DFT results

Ir (fcc) sigma-9 (114)[1-10] symmetric tilt boundary containing Ta, segregation site: most compressed Ir, boundary area per solute atom = 1.25 nm² by r2SCAN meta-GGA (remark: this method missed its lab check) => segregation energy relative to a substitutional site in bulk Ir (negative = favorable segregation) 0.27 eV